Calculated properties

Crystal & Symmetry & System & Theory & Remark & Result \\
\hline
reaction of adsorbed Al(CH$_3$)$_2$ with adsorbed CuI to form adsorbed Al(CH$_3$)$_2$I and an adsorbed copper atom on Al/Cu-terminated θ-CuAl$_2$(101) & - & - & rev-vdW-DF2 & this method missed its lab check & activation energy relative to the separately adsorbed reactants 0.25 eV \\
wurtzite GaN & P63mc & Ca on Ga's site next to a vacancy of N, in its lowest form at each charge & HSE06 & not checked against measurements & Fermi level above E$_V$ at which the stable charge state changes between +1 and 0, for a hydrostatic volume change of -1.5% 0.797 eV; Fermi level above E$_V$ at which the stable charge state changes between +1 and 0, for a hydrostatic volume change of +1.5% 0.958 eV; (+1/0) charge transition level above the VBM at -2% biaxial strain in the (001) plane 0.671 eV; (+1/0) charge transition level above the VBM at +2% biaxial strain in the (001) plane 0.944 eV; thermodynamic transition level (+1/0) relative to the valence band maximum, uniaxial stress along [100] giving -1% strain, energetically preferred orientation 0.787 eV; thermodynamic transition level (+1/0) relative to the valence band maximum, uniaxial stress along [100] giving +1% strain, energetically preferred orientation 0.868 eV \\
SiH$_2$Cl coadsorbed with a pre-existing C$_6$H$_6$ adlayer (1.7 per nm²) on Si-terminated C54-TiSi$_2$(111) & - & surface cell area 1.82 nm² & RPBE//rev-vdW-DF2 & the same calculation in rev-vdW-DF2 missed its lab check on clean surfaces; the clean surface's cell may differ in width & E$_{ads}$ − E$_{ads}$(clean surface), positive if weaker -0.07 eV \\
amorphous Al$_2$SiO$_5$ network & - & reaction Al-O + HCl → Al-Cl + H-O of one molecule with one Al-O bond, at a 1.75 Å Al–O bond taken as representative, attacked Al coordinated to 4 O, leaving O to 1 Si and 2 Al at angles of 116° and 150° to the bond, FS & r²SCAN+rVV10 & a learned potential made the glass; other bonds change too; the attacked bond doesn't fully break & Al–O distance (attacked atom to leaving atom) 1.91 angstrom; separation between the Al under attack and the incoming molecule's Cl 2.29 angstrom; distance d(Cl–H) between the molecule's Cl and the H being transferred 2.07 angstrom; distance between the leaving O and the transferred H 0.99 angstrom \\
amorphous indium tungsten zinc oxide (In:W:Zn = 3:1:2 in atomic ratio) with interstitial hydrogen & - & simulation cell of 155 atoms, sample ID 2, Fermi level at the conduction band bottom, energies vs. ½H$_2$ & r2SCAN & a learned potential made the glass; not checked against measurements & defect formation energy at the lowest-energy site, q = +1 -0.66 eV; ΔE$_f$(q = -1) at the lowest-energy site, with q = -1 limited to the hydride 0.20 eV \\
a regular Si-O bond near the interface of monoclinic HfO2(001) on amorphous SiO2 & - & 0.6 Å into the amorphous SiO2 from interface 1, total charge 0, reaction: Si-O + a free H atom → Si• + H-O & r²SCAN + transition-state theory with a kT/h prefactor & one path at one site in one model; the bonds that change differ from those named; not checked against measurements & common logarithm of the forward rate coefficient in s⁻¹, with zero-point correction, at 125 °C 6.2; common logarithm of the forward rate coefficient in s⁻¹, with zero-point correction, at 400 °C 9.2; log10(k$_{rev}$/s⁻¹) with zero-point energy correction at 125 °C 10.0; log10(k$_{rev}$/s⁻¹) with zero-point energy correction at 400 °C 11.4 \\
adsorbate-free wurtzite-type ZnO(10-10) & - & N atom (in C2H6N; bonded to 2 C, and to 2 Zn of the surface) of the adsorbed product of the step Sn(NMe2)4 → Sn(NMe2)3* + NMe2*, coverage 0.75 × 10¹⁴ cm⁻² & r²SCAN ΔSCF on r²SCAN+rVV10 geometries & not checked against measurements; the product may have lower forms & XPS chemical shift of N 1s relative to nitrogen bonded to 2 C and Sn in gaseous tetrakis(dimethylamino)tin -0.38 eV; N 1s core-level shift in the initial-state approximation, referenced to N bonded to 2 C and Sn in gaseous tetrakis(dimethylamino)tin 0.92 eV; screening part of the nitrogen 1s chemical shift, ref. N bound to 2 C and Sn in gaseous TDMASn -1.30 eV \\
amorphous form of InGaZnO$_4$ & - & O atom (bonded to 3 In and 1 Zn; 2.33 Å from the defect) at an O vacancy holding one H (charge -1; as H on metal; the missing O was bonded to 3 In; nearest metals In at 1.7 Å, In at 1.8 Å, In at 2.2 Å, Zn at 3.1 Å and In at 3.2 Å) & r2SCAN & such values missed their lab check; a learned potential made the glass; it may ionize in a larger cell; metals trap two of the electrons, and in HSE06 such forms are almost never as stable as charge +1 & electric quadrupole coupling constant C_Q of the O-17 nucleus -2.41 MHz; quadrupole asymmetry parameter η 0.86 \\
hexagonal La$_2$O$_3$ & P-3m1, no. 164 & cobalt-on-lanthanum substitution (Co$_{\mathrm{La}}$), total magnetic moment 4 μB for q = 0 and 3 μB for q = -1 & HISS + one-dimensional multiphonon theory with HSE06 coupling & depends on where the coupling is taken; such values missed their lab check badly, and real capture can be far faster & direct multiphonon electron capture cross-section at room temperature, charge state 0 4.8e-24 cm² \\
CH$_3$CH$_2$CH$_2$C* → CH$_3$CH$_2$CHC* + H* on the Al-terminated Ni$_2$Al$_3$(10-11) surface & - & - & rev-vdW-DF2 & - & carbon-hydrogen distance in the activated complex (bond being broken) 1.94 angstrom; magnitude of the imaginary vibrational wavenumber at the saddle point, slab kept rigid 430 cm⁻¹; total net Bader charge of the adsorbed species in the TS geometry -2.46 e; ZPE correction to the forward barrier -0.18 eV \\
substitutional V on the Ti site in amorphous Ti$_{38}$B$_{25}$N$_{37}$ & - & averaged over sites & r2SCAN & not checked against measurements; a learned potential made the glass; sites were chosen for an easy hop of the host's atom & E$_b$(solute–V_Ti), neighbouring pair, positive for attraction -0.22 eV; migration barrier into a neighboring Ti vacancy 1.11 eV; activation energy offset from titanium self-diffusion by vacancy hopping (migration energy difference minus vacancy binding energy) 0.13 eV \\
an N vacancy near the interface of SiO2 on Si3N4 (model 2) & - & 4.9 Å into the amorphous Si3N4 from interface 2, at a site bonded to 3 Si & r2SCAN & one site in one model; a metastable level in HSE06; the glass itself may hold the carrier; the carrier is trapped on other atoms nearby; its rebonding leaves an atom further out short of a bond; the same calculation in HSE06 missed its lab check & thermodynamic charge-state transition energy (+2/+1) measured from the valence band top of amorphous Si$_3$N$_4$ 0.44 eV \\
bare Ru(0001) surface & - & band of the twist of CH2 bonded to C and three Ru (mixed with the rock of CH3 bonded to C; one mode per cell) at the reacting site before the step Et* → CH2=CH2* + H* (earlier: Et is adsorbed alone), cell area 1.0 nm² & PBEsol & such values missed their lab check in r2SCAN+rVV10 & ν̃_harm 1364 cm⁻¹ \\
ZrN & Fm-3m, no. 225 & [111] compression with full transverse and shear relaxation & r2SCAN & - & strain energy at 0.8% compressive strain 0.8 meV per atom; strain energy at 2% compressive strain 5.0 meV per atom; strain energy at 4% compressive strain 20.2 meV per atom; strain energy at 6% compressive strain 46.7 meV per atom; strain energy at 8% compressive strain 85.0 meV per atom; strain energy at 10% compressive strain 135.1 meV per atom \\
α-cristobalite SiO$_2$(101) surface with 4.9 single silanols/nm² & - & etch step (*O)3SiF + H2O(g) → (*O)2SiF(OH) + *OH (H2O breaking the Si-O back bond; biaxially strained by -2%), 1.57 nm² surface cell & HSE06-D3(BJ)//r²SCAN+rVV10 & r2SCAN+rVV10 missed its lab check on barriers; a higher saddle may lie on the way & barrier height ΔE‡ above the adsorbed pre-reaction complex 1.86 eV; transition-state energy minus the sum of the isolated reactant energies 1.19 eV; activation energy of the reverse reaction 1.15 eV \\
amorphous InGaO_x (In/Ga = 2/1) & - & Ga atom (bonded to 4 O; 3.53 Å from the defect) at interstitial H (charge -1; as H on metal; nearest metals In at 1.8 Å, In at 2.0 Å, In at 3.0 Å, In at 3.4 Å and Ga at 3.5 Å) & r2SCAN & such values missed their lab check; a learned potential made the glass; usually not the lowest form at this charge; includes a lasting rearrangement of the glass & ⁷¹Ga quadrupolar coupling constant C_Q -12.8 MHz; quadrupole asymmetry parameter η 0.86 \\
amorphous GaZnO_x (Ga/Zn = 1/2) & - & O atom (neighbours Ga at 1.87 Å (which has 4 O), Zn at 2.00 Å (4 O), Zn at 2.05 Å (4 O), Zn at 2.13 Å (4 O)), defect-free, melt-quenched sample 7, broadened by 1 eV, energy scale aligned to the experimental peak of ZnO & r²SCAN with a full core hole & such values missed their lab check; a learned potential made the glass & O K-edge onset energy (σ = 0.25 Mb) 532.20 eV; O K-edge XAS intensity-weighted average energy (IWAE, 528–548 eV) 538.77 eV; energy position of peak 1 of 3 in the O K-edge X-ray absorption near-edge structure 535.2 eV; O K-edge photoabsorption peak location (no. 2 of 3) 537.9 eV; O K-edge absorption peak energy (3rd of 3 peaks) 544.5 eV \\
missing oxygen atom in amorphous Ga-Zn oxide with an Ga-to-Zn atomic ratio of 5:1 & - & sample #5, 174 atoms & r²SCAN + transition-state theory & a learned potential made the glass; not checked against measurements; corrected for the glass's own relaxation & Arrhenius E$_a$ of defect diffusivity D, charge +2, 100–400 °C 1.34 eV; log10 of the pre-exponential factor of the diffusion coefficient in cm²/s, q = +2, from 100 to 400 °C -2.0 \\
sapphire (Al$_2$O$_3$) & - & interstitial platinum atom (Pt$_{\mathrm{i}}$), total magnetic moment 0 μB for q = +4 and 1 μB for q = +3 & HISS & the same atoms are lower as another defect; an unsure charge correction; this method missed its lab check & (3+/4+) CTL above the VBM 2.77 eV; (3+/4+) CTL below the CBM 6.67 eV \\
the reaction cyclo[C(CH2CH3)(SiH2)CHCHCHCH]* → cyclo[C(CH2CH3)(SiH)CHCHCHCH]* + H* on Co/Si-terminated CoSi2(110) & - & - & r²SCAN+rVV10//rev-vdW-DF2 & not checked against measurements & ΔE of reaction with adsorbates at infinite separation 0.04 eV \\
the gas-phase protolysis HfH2I2 + H2 → HfH3I + HI & - & - & ωB97X-D3(BJ) & - & 298 K reaction entropy at 1 bar 23.9 J/(mol K); ΔZPE of reaction 0.5 kJ/mol \\
a-InGaZnO (In:Ga:Zn = 1:1:2) & - & H on metal at interstitial H (charge -1) & LAK on r²SCAN geometries & such values missed their lab check, which had only other elements; a learned potential made the glass; some sites include a lasting rearrangement of the glass; most sites probably have a lower form & absolute ²H quadrupole coupling constant C_Q, averaged over 33 sites 0.063 MHz; lower end of the range of ²H C_Q magnitudes at 33 sites 0.032 MHz; unsigned quadrupolar coupling C_Q of the ²H nucleus, greatest value among 33 sites 0.112 MHz; standard deviation (1σ) of the magnitude of the ²H quadrupolar coupling constant C_Q over 33 sites 0.022 MHz; ²H NQCC magnitude abs(C_Q), averaged over the 8 sites where it is bonded to 1 Ga and 1 Zn 0.072 MHz; ²H NQCC magnitude abs(C_Q), averaged over the 4 sites where it is bonded to 1 In and 1 Ga 0.075 MHz \\
amorphous InZnO_x (In/Zn = 1/5) & - & O atom (neighbours Zn at 1.95 Å (which has 4 O), Zn at 2.02 Å (5 O), Zn at 2.06 Å (5 O), In at 2.29 Å (4 O); 2.26 Å from the defect) at an O vacancy with one H 4.0 Å away (charge -1; as H on metal; the missing O was bonded to 4 Zn; the metals nearest to the vacant site are In at 1.9 Å, Zn at 2.0 Å, Zn at 2.0 Å, Zn at 2.0 Å and In at 3.2 Å) & HSE06 on r²SCAN geometries & such values missed their lab check; a learned potential made the glass; it may ionize in a larger cell; metals trap two of the electrons, and in HSE06 such forms are almost never as stable as charge +1 & electric quadrupole coupling constant C_Q of the O-17 nucleus 3.41 MHz; quadrupole asymmetry parameter η 0.18 \\
InF$_3$ (bulk) & R-3c & etch reaction InF3(s) + CF3COOH(g) → InF2(CF3COO)(g) + HF(g) & r²SCAN+rVV10 & - & net reaction energy per atom removed 3.12 eV \\
amorphous In-Ga-Zn oxide (In:Ga:Zn = 3:1:1) & - & Ga atom (neighbours O at 1.82, 1.88 and 1.92 Å; H at 1.62 Å; nearest metal Ga at 3.09 Å; 1.62 Å from the defect) at an O vacancy holding two H (charge +2; as one H on metal and a hydroxyl; the missing O was bonded to 2 In and 1 Ga; nearest metals Ga at 1.7 Å, In at 2.3 Å, In at 2.9 Å, In at 3.3 Å and Zn at 3.4 Å) & HSE06 ΔSCF on r²SCAN geometries & not checked against measurements; a learned potential made the glass; includes a lasting rearrangement of the glass; without the cell's charged background, about 0.2 eV higher per unit of positive charge & Ga 2p core-level binding energy shift relative to the Ga average in the defect-free film 0.71 eV \\
extra oxygen atom in an interstitial position near the boundary between SiO$_2$ (amorphous) and MoS$_2$ (monolayer) & - & 7.8 Å deep in a-SiO$_2$ from interface 2, 1 O + 1 Si bonded in charge state 0, 2 Si bonded in charge state -2 & HSE06+D3(BJ) & one site in one model; a metastable level; this method missed its lab check; includes rebonding & mass-weighted atomic displacement on charge capture or emission, ΔQ (0/-1) 13.6 amu^½ Å \\
the aqueous cleavage of the Si-Si bond of Si(SiH3)3-SiH3 (a cluster model of silicon) by HF2⁻ with NH4⁺ & - & 3 further explicit waters, etchant at 1 mol/L, its parts already together, direct path with no adduct & ωB97M-V/C-PCM//B3LYP-D4 & this method missed its lab check & ΔG of the reactant complex vs. separated reactants (25 °C) 40.9 kJ/mol; free energy of the activated complex relative to the isolated reactants, Si-F bond forming as the Si-Si bond breaks with H transfer, 25 °C 143.4 kJ/mol; Gibbs free energy change from the separated reactants to the product complex at 25 °C -25.8 kJ/mol \\
SiH4 adsorbed on Si-terminated PtSi(011) (axes b < a < c) precovered with 5.7 F per nm² & - & 1.58 nm² cell & rev-vdW-DF2 & the surface itself rearranges; the layer rearranges into a lower form than its reference; it may split as it lands & longest silicon-hydrogen bond length in the adsorbate 1.51 angstrom \\
NiSi$_2$ & Fm-3m, no. 225 & fluorite structure, (001)[110] shear, other stress components relaxed & r2SCAN & past the first instability in r2SCAN & stored elastic energy under 31.5% shear deformation 270.9 meV per atom; stored elastic energy under 35% shear deformation 323.7 meV per atom; stored elastic energy under 38.5% shear deformation 378.7 meV per atom; stored elastic energy under 39.4% shear deformation 393.4 meV per atom \\
bare Si(100), with buckled dimers (p(2×2)) & - & Zr atom (bonded to 4 N, and to 2 Si of the surface) of intact adsorbed Zr(NEtMe)4, coverage 0.42 per nm² & r²SCAN on r²SCAN+rVV10 geometries & partly dissociated, with a bond stretched by over 18%; less sure, as electrons probably drifted into a level that the hole pulls down & Zr Bader charge (core-hole state, incl. hole charge) 1.98 e; Bader electron gain ΔN of the adsorbate in response to core ionization (overestimates the transferred charge) 0.67 \\
bixbyite In$_2$O$_3$ & Ia-3, no. 206 & magnesium–magnesium complex (Mg$_{\mathrm{In}}$–Mg$_{\mathrm{In}}$), charge -1, spin 1/2, on the In site with 6 O at a mean 2.18 Å and the In site with 6 O at a mean 2.19 Å, about C1 symmetry, nucleus: Mg with 6 O at 2.10 to 2.18 Å, part of the defect, 2.1 Å from the atom with the most spin & HSE06 & this charge is never the stable one & site spin magnetisation (Voronoi-cell integration) -0.007 electrons; atomic s spin population ρ$_s$ (PAW sphere) -0.001 electrons; p-orbital spin population in the atom's PAW sphere -0.002 electrons; N$_d$↑ − N$_d$↓ in the atom's PAW sphere -0.001 electrons \\
freestanding HfO$_2$ membrane with (110) faces and 6 cation layers, derived from the tetragonal P42/nmc polymorph & - & reference cell for hkl: 3.6 × 3.6 × 5.2 Å, adsorbate loading per face: 2 NH$_3$ per 26 Å² & r²SCAN+rVV10 & not checked against measurements; it may have no barrier to the lower form; only metastable & mean surface M–(μ_2-NH$_2$) distance 2.24 angstrom; Bader group charge averaged over surface NH$_2$ species with 2-fold cation coordination -0.59 e; average bond length of surface NH$_3$ bonded to 1 metal atom 2.40 angstrom; mean Bader charge q$_B$ of surface NH$_3$ ligands bound to 1 metal centre 0.05 e; avg. bond length of surface O (CN = 2) 2.05 angstrom; Bader partial charge averaged over surface oxygen atoms bridging 2 cations -1.29 e \\